{"formula": "alpha-cristobalite SiO2 (101) surface, single silanol coverage 4.9 /nm²", "case": "reaction O-SiMe3* + OH → O-SiMe2(OH)* + Me (ligand's substitution by a radical; following O-H* + SiMe3(NMe2) → O-SiMe3* + HNMe2; the grafted Si is bonded to one O of the surface), surface supercell of 1.63 nm²", "xc": "r²SCAN+rVV10", "remark": "not checked against measurements; a barrierless path may exist; other bonds change too", "reaction barrier starting from an intermediate, E_act [eV]": 1.33, "ΔE_TS with reactants at infinite separation as reference [eV]": -0.09, "reverse barrier height with respect to an intermediate [eV]": 1.99}
{"formula": "NH2/NH-terminated amorphous Si3N4 (4.3 NH2/nm², 4.3 NH/nm²)", "case": "reaction N-H* + Ru(dmpd)2 → N-Ru(dmpd)* + Hdmpd (Ru(dmpd)2 = bis(2,4-dimethylpentadienyl)ruthenium), supercell area of 1.16 nm²", "xc": "HSE06-D3(BJ)//r²SCAN+rVV10", "remark": "r2SCAN+rVV10 missed its lab check on barriers; its edge-sharing tetrahedra may be unusually reactive; one patch of a glass that a learned potential made; the slab has a lower form", "barrier height measured from the adsorbed state [eV]": 1.28, "ΔE‡ relative to the separated reactants [eV]": 0.27}
{"formula": "Ge(100)-(2×1) with H-Ge-Ge-H surface dimers", "case": "reaction Ge-H* + Sn(NMe2)4 → Ge-Sn(NMe2)3* + HNMe2 (ligand exchange on a hydrogen-ended surface), surface supercell of 1.28 nm²", "xc": "RPBE//r²SCAN+rVV10", "remark": "not checked against measurements", "ΔE‡ (from the adsorbed state) [eV]": 0.27, "ΔE_TS with reactants at infinite separation as reference [eV]": 0.95, "E_b,rev referenced to the adsorbed products [eV]": 0.70, "overall energy barrier including desorption (largest rise from any state to a later one) [eV]": 0.95}
{"formula": "Cl-covered Si(001)-2×1, strained by −1.5% in its plane", "case": "reaction H2(g) + Cl* → H* + HCl(g) (exchange with a surface group; the two bonds swap partners) at a surface Si atom, 2.29 nm² cell", "xc": "RPBE//r²SCAN+rVV10", "remark": "not checked against measurements", "ΔE‡ (from the adsorbed state) [eV]": 2.39, "ΔE_TS with reactants at infinite separation as reference [eV]": 2.41, "E_b,rev referenced to the adsorbed products [eV]": 1.90}
{"formula": "H-passivated Si(001)-(2×1) with one C atom immediately below the reaction site", "case": "reaction Si2H6(g) + H* → SiH3* + SiH4(g) (exchange with a surface group; the molecule's Si atom gives one of its own H atoms to the leaving group, and takes the surface's) at a surface Si atom, surface supercell of 2.36 nm²", "xc": "ωB97M-V//r²SCAN+rVV10", "remark": "not checked against measurements", "ΔE‡ (from the adsorbed state) [eV]": 1.98, "ΔE_TS with reactants at infinite separation as reference [eV]": 1.54, "E_b,rev referenced to the adsorbed products [eV]": 1.96, "overall energy barrier including desorption (largest rise from any state to a later one) [eV]": 1.98}
{"formula": "clean tungsten (110) surface", "case": "reaction SiMe2(nBu)(NMe2) → C8H20NSi* + H* (by C-H scission; SiMe2(nBu)(NMe2) = butyl(dimethylamino)dimethylsilane), supercell area of 1.13 nm²", "xc": "RPBE//r²SCAN+rVV10", "remark": "r2SCAN+rVV10 missed its lab check on barriers; crowded by its periodic images", "barrier height measured from the adsorbed state [eV]": 0.52, "ΔE‡ relative to the separated reactants [eV]": 1.27}
{"formula": "clean Si(001)-2×1, with one As atom just under the site", "case": "reaction SiH3CH3(g) → SiH2CH3* + H* (dissociative adsorption) at the two atoms of one dimer (bare Si and bare Si), 2.36 nm² cell", "xc": "rev-vdW-DF2//r²SCAN+rVV10", "remark": "r2SCAN+rVV10 missed its lab check on barriers; its electronic state is in doubt", "ΔE‡ (from the adsorbed state) [eV]": 0.43, "ΔE‡_overall, largest rise from any state to a subsequent one [eV]": 0.43}
{"formula": "clean copper (111) surface", "case": "reaction Hf(NEtMe)4 → C12H31HfN4* + H* (by C-H scission; Hf(NEtMe)4 = tetrakis(ethylmethylamido)hafnium), supercell area of 1.48 nm²", "xc": "r²SCAN+rVV10", "remark": "this method missed its lab check on barriers", "barrier height measured from the adsorbed state [eV]": 0.60, "ΔE‡ relative to the separated reactants [eV]": -1.33}
{"formula": "clean Ge(001)-(2×1) with a top layer of Si", "case": "reaction SiHCl3(g) → SiHCl2* + Cl* (dissociative adsorption; the two halves go to facing atoms of two dimer rows) at whichever two nearby dimer atoms give the lowest path (bare Si and bare Si), surface supercell of 2.56 nm²", "xc": "rev-vdW-DF2//r²SCAN+rVV10", "remark": "r2SCAN+rVV10 missed its lab check on barriers; a barrierless path may exist", "ΔE‡ (from the adsorbed state) [eV]": 0.19, "ΔE_TS with reactants at infinite separation as reference [eV]": -0.23, "E_a,rev [eV]": 1.44, "ΔE‡_overall, largest rise from any state to a subsequent one [eV]": 0.19}
{"formula": "bare TiN(100) surface", "case": "reaction Mo(NtBu)2(NMe2)2 → Mo(NtBu)2(NMe2)* + NMe2* (Mo(NtBu)2(NMe2)2 = bis(tert-butylimido)bis(dimethylamido)molybdenum) at a full inhibitor layer of butanal (bound by butanal → C4H7O* + ½ H2; 5.6 per nm²), supercell area of 1.78 nm²", "xc": "optB88-vdW//r²SCAN+rVV10", "remark": "not checked against measurements; from a constrained structure, not a true saddle; its electronic state is in doubt; the inhibitors move aside, over an unknown barrier", "barrier height measured from the adsorbed state [eV]": 4.65}
{"formula": "hydroxylated α-Al2O3(0001) with 15.3 bridging OH/nm²", "case": "reaction O-H* + SiCl4 → O-SiCl3* + HCl (first ligand exchange), surface supercell of 1.37 nm²", "xc": "RPBE//r²SCAN+rVV10", "remark": "r2SCAN+rVV10 missed its lab check on barriers", "ΔE‡ (from the adsorbed state) [eV]": 1.18, "ΔE_TS with reactants at infinite separation as reference [eV]": 1.40, "overall energy barrier including desorption (largest rise from any state to a later one) [eV]": 1.40}